a-InGaZnO₄ cooled at a rate of 270 × 10¹² K/s, mean spectrum of 8 random O atoms, undefected host, quenched structure no. 1, broadening width 1 eV, energies corrected to reproduce the experimental peak in ZnO; r²SCAN with a full core hole (remark: such values missed their lab check; a learned potential made the glass); O K-edge absorption onset at a cross section of 0.25 Mb 532.00 eV; O K-edge XAS centroid (528–548 eV) 538.46 eV; oxygen K-shell absorption peak energy Ep (only peak) 534.0 eV